{"formula": "Zr₃S₃Se₂Te", "sg": "P3m1, #156", "xc": "DFT-PBEsol", "density of states N(E) averaged over approximately EF ± 0.2 eV [states/eV per atom]": 0.195}